compound & space group & theory & remark & result & lab value \\
\hline
Mn$_{2}$GeO$_{4}$ & Fd$\bar{3}$m & r2SCAN & - & maximum local moment m$_{max}$ 4.15 Bohr magnetons; μ$_{0M}$ 0.00 T; energy of the lowest non-ferromagnetic order relative to the ferromagnetic state -83 meV per magnetic atom & - \\
Pt$_{2}$UB & P6$_{2}$22 & PBE & - & maximum local moment m$_{max}$ 2.21 Bohr magnetons; μ$_{0M}$ 0.45 T; Fermi-level spin polarization magnitude 68 %; energy of the lowest non-ferromagnetic order relative to the ferromagnetic state 17 meV per magnetic atom & - \\
Sc$_{2}$Sb & I4/mmm & r²SCAN+rVV10 & - & maximum local moment m$_{max}$ 0.55 Bohr magnetons; μ$_{0M}$ 0.22 T; Fermi-level spin polarization magnitude 7 %; energy of the lowest non-ferromagnetic order relative to the ferromagnetic state 6 meV per magnetic atom & - \\
GaFeNb & Cmcm & r2SCAN & the magnetic order is undecided & maximum local moment m$_{max}$ 2.48 Bohr magnetons; μ$_{0M}$ 0.00 T; Fermi-level spin polarization magnitude 0.0 %; energy of the lowest non-ferromagnetic order relative to the ferromagnetic state -2 meV per magnetic atom & - \\
CoF$_{3}$ & C2/c & r²SCAN+U & - & maximum local moment m$_{max}$ 3.10 Bohr magnetons; μ$_{0M}$ 0.00 T; energy of the lowest non-ferromagnetic order relative to the ferromagnetic state -129 meV per magnetic atom & CoF3 (rhombohedral VF3 type, R-3c): ordered moment = 4.4 μB (for Co, neutron diffraction) \\
monoclinic CrS & - & r²SCAN+rVV10 & - & maximum local moment m$_{max}$ 3.28 Bohr magnetons; μ$_{0M}$ 0.00 T; energy of the lowest non-ferromagnetic order relative to the ferromagnetic state -105 meV per magnetic atom & ordered moment = 3.4 μB (for Cr, 77 K) \\
PdNa$_{9}$O$_{5}$ & R3m & r2SCAN & the magnetic order is undecided & maximum local moment m$_{max}$ 0.44 Bohr magnetons; μ$_{0M}$ 0.05 T; Fermi-level spin polarization magnitude 99 %; energy of the lowest non-ferromagnetic order relative to the ferromagnetic state 3 meV per magnetic atom & - \\
Fe$_{2}$Mn$_{2}$Ba$_{3}$O$_{8}$ & P$\bar{4}$ & r2SCAN & - & maximum local moment m$_{max}$ 3.78 Bohr magnetons; μ$_{0M}$ 0.00 T; energy of the lowest non-ferromagnetic order relative to the ferromagnetic state -309 meV per magnetic atom & - \\
MgMnS2 & Pmma & r²SCAN+rVV10 & - & maximum local moment m$_{max}$ 4.30 Bohr magnetons; μ$_{0M}$ 0.00 T; energy of the lowest non-ferromagnetic order relative to the ferromagnetic state -139 meV per magnetic atom & - \\
TaRuNa$_{2}$O$_{6}$ & P2$_{1}$/c & r2SCAN & - & maximum local moment m$_{max}$ 1.35 Bohr magnetons; energy of the lowest non-ferromagnetic order relative to the ferromagnetic state -173.9 meV per magnetic atom & - \\
V$_{2}$Cs$_{2}$F$_{11}$ & I4/mmm & r²SCAN+U & the magnetic order is undecided & maximum local moment m$_{max}$ 0.41 Bohr magnetons; μ$_{0M}$ 0.04 T; Fermi-level spin polarization magnitude 100 %; energy of the lowest non-ferromagnetic order relative to the ferromagnetic state 0.0 meV per magnetic atom & - \\
VFeNiO$_{5}$ & C2/c & r2SCAN & - & maximum local moment m$_{max}$ 3.80 Bohr magnetons; μ$_{0M}$ 0.00 T; energy of the lowest non-ferromagnetic order relative to the ferromagnetic state -121.7 meV per magnetic atom & - \\
UAuCsTe$_{3}$ & Cmcm & PBE & - & maximum local moment m$_{max}$ 2.13 Bohr magnetons; μ$_{0M}$ 0.00 T; Fermi-level spin polarization magnitude 0.0 %; energy of the lowest non-ferromagnetic order relative to the ferromagnetic state 0.0 meV per magnetic atom & - \\
KNiSnO4 & P2 & r2SCAN & - & maximum local moment m$_{max}$ 1.60 Bohr magnetons; μ$_{0M}$ 0.00 T; energy of the lowest non-ferromagnetic order relative to the ferromagnetic state -4 meV per magnetic atom & - \\
Be$_{3}$Mn$_{4}$ & P6/mmm & r2SCAN & - & maximum local moment m$_{max}$ 3.14 Bohr magnetons; μ$_{0M}$ 0.00 T; Fermi-level spin polarization magnitude 0.0 % & - \\
Gd$_{3}$BO$_{3}$S$_{3}$ & P$\bar{1}$ & PBE & - & maximum local moment m$_{max}$ 6.85 Bohr magnetons; μ$_{0M}$ 0.00 T; energy of the lowest non-ferromagnetic order relative to the ferromagnetic state -3 meV per magnetic atom & - \\
NiMoN2 & P63/mmc & r2SCAN & - & maximum local moment m$_{max}$ 1.35 Bohr magnetons; μ$_{0M}$ 0.00 T; energy of the lowest non-ferromagnetic order relative to the ferromagnetic state -110 meV per magnetic atom & - \\
Zr$_{2}$Ag$_{2}$F$_{11}$ & Cmmm & r2SCAN & - & maximum local moment m$_{max}$ 0.39 Bohr magnetons; μ$_{0M}$ 0.00 T; energy of the lowest non-ferromagnetic order relative to the ferromagnetic state -9.2 meV per magnetic atom & - \\
GaPt$_{4}$Co$_{2}$ & C2/m & r2SCAN & - & maximum local moment m$_{max}$ 2.11 Bohr magnetons; μ$_{0M}$ 0.56 T; Fermi-level spin polarization magnitude 33 %; energy of the lowest non-ferromagnetic order relative to the ferromagnetic state 52 meV per magnetic atom & - \\
TiCr$_{2}$O$_{6}$ & Fddd & PBE & - & maximum local moment m$_{max}$ 1.69 Bohr magnetons; μ$_{0M}$ 0.47 T; Fermi-level spin polarization magnitude 100 %; energy of the lowest non-ferromagnetic order relative to the ferromagnetic state 50 meV per magnetic atom & - \\
OsThI & P4/nmm & r²SCAN+rVV10 & the magnetic order is undecided & maximum local moment m$_{max}$ 0.07 Bohr magnetons; μ$_{0M}$ 0.02 T; Fermi-level spin polarization magnitude 0.0 %; energy of the lowest non-ferromagnetic order relative to the ferromagnetic state 1 meV per magnetic atom & - \\
Mn$_{2}$CuNaF$_{8}$ & P2 & r2SCAN & - & maximum local moment m$_{max}$ 4.06 Bohr magnetons; μ$_{0M}$ 0.64 T; energy of the lowest non-ferromagnetic order relative to the ferromagnetic state -58 meV per magnetic atom & - \\
Fe$_{2}$OBr$_{4}$ & C2/m & r²SCAN+U+rVV10 & - & maximum local moment m$_{max}$ 3.47 Bohr magnetons; μ$_{0M}$ 0.00 T; energy of the lowest non-ferromagnetic order relative to the ferromagnetic state -225 meV per magnetic atom & - \\
FeBi$_{2}$O$_{2}$F$_{4}$ & P2$_{1}$/c & r²SCAN+U & - & maximum local moment m$_{max}$ 3.44 Bohr magnetons; μ$_{0M}$ 0.00 T; energy of the lowest non-ferromagnetic order relative to the ferromagnetic state -16 meV per magnetic atom & - \\
Cu$_{3}$LaBa$_{3}$O$_{8}$ & I4mm & r2SCAN & - & maximum local moment m$_{max}$ 0.71 Bohr magnetons; μ$_{0M}$ 0.00 T; Fermi-level spin polarization magnitude 0.0 %; energy of the lowest non-ferromagnetic order relative to the ferromagnetic state -94 meV per magnetic atom & - \\
LiCuMnS2 & P2/m & PBE & - & maximum local moment m$_{max}$ 3.58 Bohr magnetons; μ$_{0M}$ 0.00 T; energy of the lowest non-ferromagnetic order relative to the ferromagnetic state -371 meV per magnetic atom & - \\
VOF & Pmmn & r²SCAN+rVV10 & - & maximum local moment m$_{max}$ 1.51 Bohr magnetons; μ$_{0M}$ 0.00 T; energy of the lowest non-ferromagnetic order relative to the ferromagnetic state -3.5 meV per magnetic atom & - \\
V$_{2}$K$_{2}$O$_{5}$ & Fdd2 & r2SCAN & - & maximum local moment m$_{max}$ 0.70 Bohr magnetons; μ$_{0M}$ 0.15 T; Fermi-level spin polarization magnitude 100 %; energy of the lowest non-ferromagnetic order relative to the ferromagnetic state 27 meV per magnetic atom & - \\
K2VBr4 & Cmmm & r²SCAN+U & the magnetic order is undecided & maximum local moment m$_{max}$ 2.63 Bohr magnetons; μ$_{0M}$ 0.14 T; energy of the lowest non-ferromagnetic order relative to the ferromagnetic state 0.0 meV per magnetic atom & - \\
Np$_{2}$TlO$_{6}$ & P4bm & r2SCAN & the magnetic order is undecided & maximum local moment m$_{max}$ 1.62 Bohr magnetons; μ$_{0M}$ 0.00 T; energy of the lowest non-ferromagnetic order relative to the ferromagnetic state -0.1 meV per magnetic atom & - \\
CoPt2Zn & I4/mmm & PBE & - & maximum local moment m$_{max}$ 1.87 Bohr magnetons; μ$_{0M}$ 0.46 T; Fermi-level spin polarization magnitude 65 %; energy of the lowest non-ferromagnetic order relative to the ferromagnetic state 68 meV per magnetic atom & - \\
Cu$_{3}$Mn$_{3}$SiP$_{2}$ & P$\bar{6}$2m & r2SCAN & the magnetic order is undecided & maximum local moment m$_{max}$ 3.77 Bohr magnetons; μ$_{0M}$ 0.00 T; Fermi-level spin polarization magnitude 0.0 %; energy of the lowest non-ferromagnetic order relative to the ferromagnetic state -207.9 meV per magnetic atom & - \\